DFT results

crystal & functional & energy relative to the anatase structure [meV/atom] \\
\hline
rutile (TiO$_2$) & MACE-MPA-0 (machine-learned potential) & 29.34 \\
α-cristobalite SiO$_2$ & MACE-MPA-0 (machine-learned potential) & -265.5 \\